Computed values

With r2SCAN+SOC, we obtain for a neutral platinum vacancy in tetragonal MgPt2Ga [P4/mmm] (simulation box of 32 atoms) a density of states within about 0.4 eV of the Fermi level of 0.268 states/eV per atom.
With PBEsol, we obtain for tetragonal V2Pd5Au [I4/mmm] (remark: not the ground state) a density of states within about 0.4 eV of the Fermi level of 0.989 states/eV per atom, a spin polarisation near the Fermi level of 86.60 %, a highest zone-centre vibration of the computed cell of 243.5 cm⁻¹, a largest spin moment on one atom of 1.681 μB and an energy of mixing from VPd3 and VAu3 in the Pm-3m structure of -15.36 meV/atom.
Calculations on a neutral Ru-on-Nb antisite in Nb2Ru2Au [P4/mbm] (30-atom cell) with PBEsol yield a density of states within about 0.4 eV of the Fermi level of 0.711 states/eV per atom.
Calculations on a neutral copper vacancy in tetragonal RuCuAl4 [P4/mmm] (simulation box of 24 atoms) with r²SCAN yield a density of states within about 0.4 eV of the Fermi level of 0.455 states/eV per atom.